{"formula": "ordered Ga₀.₅Al₀.₅N", "sg": "Pmn2₁", "case": "at 6 GPa", "xc": "SevenNet-l3i5+D3(BJ) (machine-learned potential)", "mean atomic volume [A^3/atom]": 10.6}